Computed values

Within rev-vdW-DF2//r2SCAN+rVV10, the reaction OH* + MeSO3H → O3SMe* + H2O (MeSO3H = methanesulfonic acid) on methylated amorphous SiO2 (a model of SiOCH), with 2.8 Si-CH3 and 1.4 OH per nm² (1.45 nm² cell) (remark: r2SCAN+rVV10 missed its lab check on barriers; a higher saddle may lie on the way; a lower path may exist; one patch of a glass that a learned potential made; the saddle covers only part of the step; the slab may have a lower form) is found to have an activation barrier from the adsorbed state of 0.96 eV and an apparent activation energy relative to the separated reactants of 0.05 eV.
Within RPBE ΔSCF on r2SCAN+rVV10 geometries, an F atom (bonded to Si of the surface; one of 3 alike) of reacted SF6 (split into F3S (on Ni) and 3 × F (on Si)) on bare Pnma-NiSi(010) (shortest cell edge along b) (adsorbed at an areal density of 0.89/nm²) (remark: not checked against measurements; the thin slab distorts; the surface is metastable, as it has a lower form; other products may be lower) is found to have a F 1s binding energy plus the adsorbate-free surface's work function minus the 1s binding energy of F bonded to S in gaseous SF6 of -5.07 eV.
The reaction RuO3(OH)* + H2 → RuHO2(OH)2* on TiN(111), with a full layer of O in the places of the next N, and H on one O in three, carrying the product of O-H* + RuO4 → O* and (RuO4·H)* (surface cell area 0.93 nm², p = 10 Pa) was studied in transition-state theory on r2SCAN+rVV10 (remark: not checked against measurements; a structure isn't fully relaxed; includes a rearrangement of the surface; the adsorbed molecule has a nearly broken bond; the product can fall back, so it assumes a further step that takes 1 s; the reference surface relaxed to a lower form), where its log10 of net reaction events per site per second at 150 °C, disregarding competing reactions equals 0.6, its log10 of net reaction events per site per second at 250 °C, disregarding competing reactions equals 0.5, its log10 of net reaction events per site per second at 350 °C, disregarding competing reactions equals -1.3 and its log10 of net reaction events per site per second at 450 °C, disregarding competing reactions equals -2.6.
F on O's site in amorphous In-Ga oxide (In:Ga = 1:5) (at an O site originally bonded to Ga at 1.82 Å, Ga at 1.85 Å, In at 2.13 Å, Fermi level at the conduction band minimum, against ½F2 and ½O2) was studied in HSE06 (relaxed in HSE06) (remark: a learned potential made the glass; not checked against measurements; one site in one model), where its defect formation energy, q = +1 equals 0.19 eV.
Within ωB97M-V/C-PCM//B3LYP-D4, HF-mediated hydrolytic cleavage of the Si–F bond of SiH3-F in water (3 additional explicit H₂O, etchant at 1 mol L⁻¹, associative reaction path) (remark: this method missed its lab check) is found to have a free energy of the pre-reaction complex with respect to the isolated reactants at 25 °C of 27.0 kJ mol⁻¹, a G_rel of the intermediate (adduct, 25 °C, separated reactants as reference) of 24.2 kJ mol⁻¹, a free energy of the second transition state (Si–F bond breaking and 5 hydrogen transfers) with respect to the isolated reactants at 25 °C of 67.7 kJ mol⁻¹ and a G_rel of the product complex (25 °C, reference: infinitely separated reactants) of 56.6 kJ mol⁻¹.
Within r2SCAN+rVV10, the etch step Cl2(g) → Cl (on 1 O and 1 Zr) + Cl (on 2 Zr) (Cl2 breaking its Cl-Cl bond) on adsorbate-free m-ZrO2(-111) (surface area of 1.33 nm² per cell) is found to have a ZPE correction to the adsorption energy before reaction of 0.02 eV and a zero-point correction to ΔEr, infinitely separated reactants to product of 0.03 eV.
an extra Cu atom in amorphous MgAl2O4 (charge 0, mean over cells' lowest sites) was studied in r²SCAN (remark: not checked against measurements; a learned potential made the glass), where its formation energy in the Cu-rich limit (bulk Cu reference) equals 2.93 eV and its E_sol vs. isolated Cu atom equals -0.97 eV.
the aqueous cleavage of the Si-O bond of Si(CH2SiH3)(OH)2-OSiH3 (a cluster model of a low-k film or a silane's monolayer) by HF with H3O⁺ (explicit solvation by 3 extra waters, 1 molar etchant in preassociated form, associative channel) was studied in r2SCAN-D4/SMD//B3LYP-D4 (remark: this method missed its lab check), where its free energy of the pre-reaction complex with respect to the isolated reactants at 25 °C equals 14.9 kJ mol⁻¹, its relative Gibbs free energy of TS1 (Si-F bond forming and 3 H transfers, 25 °C, separated reactants set to zero) equals 70.8 kJ mol⁻¹, its free-energy difference at 25 °C (first intermediate, an adduct, minus separated reactants) equals 31.3 kJ mol⁻¹, its relative free energy at 25 °C of the adduct formed as the second intermediate, with the sum of the isolated reactants set to zero equals 26.4 kJ mol⁻¹, its ΔG(TS3, H transfer) vs. separated reactants at 25 °C equals 46.6 kJ mol⁻¹ and its G_rel of the 3rd intermediate (adduct, T = 25 °C, zero at isolated reactants) equals 45.3 kJ mol⁻¹.
Within r2SCAN on HSE06 geometries, interstitial P in zinc-blende GaP (F-43m) (charge 0, spin 1/2, about Cs symmetry, nucleus: P with 4 Ga at 2.33 to 2.37 Å, 4.66 Å from the atom with the most spin, mean of 2 alike) (remark: the isotropic part lacks core polarization) is found to have an isotropic hfcc a(³¹P) of 82.1 MHz and an anisotropic part of the ³¹P hyperfine tensor, (A∥ − a_iso)/2 of 10.6 MHz.
hexagonal HfB2 was studied in PBEsol + Boltzmann transport with electron-phonon scattering (remark: the same calculation in r2SCAN missed its lab check), where its phonon-limited electrical resistivity along a at 295 K equals 4.28 μΩ cm, its c-axis phonon-limited resistivity at 295 K equals 5.35 μΩ cm, its electron-phonon resistivity ρe-ph at 295 K (inverse of the orientationally averaged conductivity) equals 4.58 μΩ cm and its carrier mean free path of the electrons at 295 K, as the ρλ product over the electron-phonon resistivity equals 47.8 nm.
Within RPBE//rev-vdW-DF2, Br transfer from adsorbed Al(CH3CH(CH2)CH3)2Br to the Al-terminated Al3Ta(110) surface to leave adsorbed Al(CH3CH(CH2)CH3)2 (remark: the top lies below the separated reactants or products) is found to have an activation energy (Ea) relative to the adsorbed reactant state of 0.13 eV and an ETS relative to the gas-phase reactant of -0.07 eV.
Within r²SCAN, Si substituting for W at the coincidence interface of tetragonal WSi2(110) with Ti-terminated TiN(111) (one antisite atom per 0.71 nm², matched at 4:9 surface cells, rotated by 0.2°, TiN strained by 1.2% and 0.4%) (remark: not checked against measurements; an idealized interface, with no sites tried inside the TiN) is found to have an E_seg,min (from a substitutional site in bulk WSi2, negative if bound) of -4.19 eV.
An O atom (bonded to 1 Ga and 2 Zn at 1.82 to 1.95 Å) in amorphous 5:1:6 indium-gallium-zinc oxide (quenched sample no. 3, free of defects) was studied in r2SCAN with semicore states (remark: such values missed their lab check; a learned potential made the glass), where its ¹⁷O NMR quadrupolar coupling parameter C_Q equals 3.48 MHz.
Within r2SCAN with HSE06 band edges, Na incorporated on the Ge sublattice in zinc-blende GeSi (remark: a further charge may be stable) is found to have a maximum stable charge state of 0.00 e and a lowest stable defect charge state of -2 e.
Within scalar-relativistic PBE0, an isolated neutral Sn–Ba atom pair (lowest-energy electronic solution found, head-on encounter, energy as ECM) (remark: not checked against measurements) is found to have a distance of closest approach at 1 eV of 2.346 Å, a distance of closest approach at 3 eV of 2.172 Å, a distance of closest approach at 10 eV of 1.911 Å, a distance of closest approach at 30 eV of 1.627 Å, a distance of closest approach at 100 eV of 1.292 Å and a distance of closest approach at 300 eV of 1.011 Å.
The band of the Si-H stretch of SiH bonded to three Si (the higher in wavenumber of 2 such; one mode per cell) at the reacting site after the step Si-H* + SiMe3(NMe2) → Si-SiMe3* + HNMe2 on Si(110), with one H on each top Si atom (1.3 nm² cell) was studied in r2SCAN+rVV10 (remark: the product may have lower forms), where its harm. freq. equals 2220 cm-1, its anharmonic vibrational frequency in the Morse approximation equals 2148 cm-1 and its harmonic wavenumber with deuterium substituted for hydrogen equals 1595 cm-1.
Within r2SCAN with semicore states, an O atom (bonded to 3 In and 1 Ga at 1.97 to 2.25 Å) in amorphous 2:2:1 indium-gallium-zinc oxide (quenched sample no. 8, free of defects) (remark: such values missed their lab check; a learned potential made the glass) is found to have a ¹⁷O NMR quadrupolar coupling parameter C_Q of 1.09 MHz.
Within HSE06-D3(BJ)//r2SCAN+rVV10, the reaction O-H* + Hf(MeCp)2Me2 → O-Hf(MeCp)Me2* + MeCpH (Hf(MeCp)2Me2 = dimethylbis(methylcyclopentadienyl)hafnium) at a full inhibitor layer of bis(dimethylamino)dimethylsilane (bound by SiMe2(NMe2)2 + H* → SiC4H12N* + C2H7N; 1.7 per nm²), less one molecule per cell, on amorphous HfO2 with 6.7 OH/nm² (A = 1.19 nm² per cell) (remark: not checked against measurements; an unconfirmed saddle; one patch of a glass that a learned potential made) is found to have an apparent activation energy relative to the separated reactants of 0.95 eV, an activation barrier from the adsorbed state of 2.56 eV and an inhibitor-induced shift in transition-state energy (inhibited minus uninhibited surface, each at its best site) of 1.12 eV.
Within r2SCAN with HSE06 band edges, Ni incorporated on the Al sublattice in zinc-blende AlP (remark: this method missed its lab check on levels) is found to have a zero-phonon line (ZPL) for hole capture at q = -1 of 1.15 eV, a reorganization energy for hole capture by the q = -1 defect of 0.20 eV, a ⟨ħω⟩ (h⁺ capture, initial q = -1) of 37 meV, a S (Huang–Rhys, lower bound) for h⁺ capture at q = -1 of 5.3, a classical barrier height Eb for nonradiative h⁺ capture at q = -1 of 1.15 eV and an emission FWHM at room temperature for hole capture in charge state -1 of 0.26 eV.
Within RPBE//r2SCAN+rVV10, the etch step (*N)2(*NH)Si(SH) + H2O(g) → (*N)2Si(OH)(SH)···*NH2 (H2O adding across the Si-N back bond (to *NH)) on (0001) surface of β-Si3N4 terminated by NH2 (6.0 nm⁻²) and NH (6.0 nm⁻²) (simulation cell of 1.50 nm²) (remark: r2SCAN+rVV10 missed its lab check on barriers) is found to have an activation energy from the adsorbed state of 2.20 eV, an ETS (relative to separated reactants) of 2.08 eV and a reverse barrier height of 0.64 eV.
Within GGA-PBEsol, Ce-doped Pca21 HfO2, 6.25% of cation sites, with (010)-layered dopants occupying adjacent cation planes in sequence (zero external stress, Hf30Ce2O64 periodic cell, one domain, index 1 for the long axis and 3 for the polar axis, pointing along P relative to fluorite) (remark: not checked against measurements) is found to have a 33 component of the piezoelectric strain tensor d of -2.6 pm/V, a 31 component of the piezoelectric strain tensor d of -2.4 pm/V, a 32 component of the piezoelectric strain tensor d of -1.9 pm/V, a 15 component of the piezoelectric strain tensor d of -2.2 pm/V, a 24 component of the piezoelectric strain tensor d of 7.7 pm/V and a clamped-film piezoelectric coefficient d33,f along c of -4.00 pm/V.
Within HSE06 + Boltzmann transport with a constant mean free path, Pd3B (Pnma) (r²SCAN meta-GGA geometry, axes labelled b, a, c from longest to shortest) (remark: the same calculation in r2SCAN missed its lab check) is found to have an apparent carrier density 1/(e·abs(⟨RH⟩)) at 295 K of 5.25 ×10²² cm⁻³ and a μH(295 K) per nm of mean free path of 0.909 cm²/(V s).
the Σ19 (331)[1-10] symmetric tilt grain boundary in fluorite CoSi2 was studied in GGA-PBEsol (remark: not checked against measurements; may include another fault beside the boundary; a lower structure may exist), where its W_sep equals 3.00 J m⁻².
Within r²SCAN, a free-standing (0001) slab, 1.88 nm thick, of TaN (P-6m2) (13-atomic-layer slab with two Ta-terminated surfaces) (remark: this method missed its lab check on elements' work functions; magnetic here, unlike the bulk, perhaps spuriously) is found to have a work function of 5.14 eV.
the Zr atom at the Σ3 twist boundary on the (110) plane of bcc Mo (solute coverage of one atom per 0.84 nm²) was studied in GGA-PBEsol (remark: only its sign in r2SCAN was checked against measurements), where its Rice-Wang change in work of separation per solute atom, solute at its most stable site on either fracture surface (negative if embrittling) equals -1.04 eV.
gaseous PHMe2 (name: dimethylphosphine) was studied in binary-encounter-Bethe (BEB) theory on Hartree-Fock orbitals with an ωB97M-V threshold (remark: not checked against measurements), where its total ionisation cross section σ_ion for 10 eV electrons equals 0.230 Å², its total ionisation cross section σ_ion for 12 eV electrons equals 0.694 Å², its total ionisation cross section σ_ion for 15 eV electrons equals 1.64 Å², its total ionisation cross section σ_ion for 20 eV electrons equals 3.92 Å², its total ionisation cross section σ_ion for 30 eV electrons equals 7.16 Å² and its total ionisation cross section σ_ion for 50 eV electrons equals 9.60 Å².
Within ωB97X-D3(BJ), gaseous CHF=CH⁻ (singlet, anion of: 2-fluorovinyl radical) is found to have a ZPE correction of 0.799 eV, a lowest harmonic wavenumber ν̃_min of 470 cm-1 and a maximum harmonic wavenumber ν̃_max of 3149 cm-1.
Diffusion of interstitial Au in Ti2N (P4_2/mnm) was studied in optB86b-vdW on r2SCAN geometries (remark: not checked against measurements), where its migration barrier Em (∥ [001]) equals 0.55 eV, its Em (3D) equals 2.19 eV and its dissolution energy of Au at the rate-limiting saddle point (reference: bulk gold) equals 5.15 eV.
Within HSE06 (partly with r2SCAN force constants) + T-matrix and Boltzmann transport, Au incorporated on the Al sublattice in wurtzite AlN (P6_3mc) (charge state +1, 3 unpaired electrons, free-carrier scattering neglected, defect concentration 1 × 10²⁰ cm⁻³, directionally averaged) (remark: the same calculation in r2SCAN missed its lab check on dopants that give free carriers; the defect's scattering is probably a little low; leaves out scattering by the defect's spin or reorientation; from a small supercell, whose images affect the defect strongly) is found to have a phonon thermal conductivity at room temperature with mean free paths limited to 20 nm by boundary scattering of 28.6 W/(m K), a phonon thermal conductivity at room temperature with mean free paths limited to 100 nm by boundary scattering of 58.7 W/(m K) and a phonon thermal conductivity at room temperature with mean free paths limited to 1000 nm by boundary scattering of 87.3 W/(m K).
N incorporated on the O sublattice paired with Sn incorporated on the Ga sublattice in beta-Ga2O3 (charge 0, on the O site with 4 Ga at 1.87 to 2.07 Å and the Ga site with 6 O at 1.94 to 2.07 Å, atom: Sn with 5 O at 2.04 to 2.14 Å and 1 N at 2.06 Å, part of the defect) was studied in r²SCAN, where its net Bader charge on Sn in the ground state equals 2.48 e.
Within LAK on r2SCAN geometries, Si3Ge in the P-4m2 structure with 2.08% substitution of Si by Bi (7.5×10²⁰ cm⁻³) (ordered alloy, periodic array of neutral dopants, site beside 2 Si and 2 Ge, at the undoped r2SCAN lattice, site symmetry mm2, no spin-orbit coupling) (remark: not checked against measurements; another form is close in energy, and other methods may prefer it) is found to have a rigid-band EF − E_CBM of the pure host at equal electron concentration of 0.365 eV and a DOS at the Fermi level in the rigid-band approximation (undoped host, same electron density) of 4.4e+21 per eV per cm³.
Within rev-vdW-DF2, a (221) slab of Al2Pt (Fm-3m) (outer planes as cut: Pt/Al2/Pt/Al2 at depths of 0.0/0.5/1.0/1.5 Å) (remark: not checked against measurements) is found to have a surface formation energy (at mid-range chemical potentials) of 1.71 J m⁻², a surface formation energy (Al-poor limit) of 1.65 J m⁻² and a surface formation energy (Al-rich limit) of 1.76 J m⁻².